DFT results

compound; case; method; remark; result
aqueous-phase conversion of [TiCl(H2O)5]³⁺ to [TiCl2(H2O)4]²⁺ by coordination of Cl⁻ and loss of H2O; -; r2SCAN-D4/SMD//B3LYP-D4 with no outer waters; "the same calculation in ωB97M-V/SMD missed its lab check; the method's mean absolute error on like measurements is 8.8 log units"; common logarithm of the equilibrium binding constant at 25 °C 18.6
reaction [Pb(H2O)6]²⁺ + SO4²⁻ ⇌ [Pb(SO4)(H2O)3] + 3 H2O in aqueous solution; ligand, in any protonation state: sulfate; ωB97M-V/SMD//B3LYP-D4 with 12 explicit outer waters; "this method missed its lab check; the method's mean absolute error on like measurements is 1.8 log units"; "common logarithm of the equilibrium binding constant at 25 °C 3.0; standard Gibbs energy of reaction (Δ_rG°) at 25 °C -17.3 kJ/mol"
conversion of aqueous [Ru(H2O)6]²⁺ to [Ru(C6H4N3)(H2O)5]⁺ by uptake of C6H4N3⁻ and loss of H2O; ligand, in any protonation state: benzotriazole; ωB97M-V/SMD//B3LYP-D4 with 12 explicit outer waters; "this method missed its lab check; the method's mean absolute error on like measurements is 1.8 log units; a structure keeps a stray imaginary mode"; "common logarithm of the equilibrium binding constant at 25 °C 11.6; standard Gibbs energy of reaction (Δ_rG°) at 25 °C -66.1 kJ/mol"
aqueous equilibrium [Ga(H2O)6]³⁺ + C10H12N2O8⁴⁻ ⇌ [Ga(C10H12N2O8)]⁻ + 6 H2O; ligand, in any protonation state: ethylenediaminetetraacetate; ωB97M-V/C-PCM//B3LYP-D4 with no outer waters; the same calculation in ωB97M-V/SMD missed its lab check; common logarithm of the equilibrium binding constant at 25 °C 96.2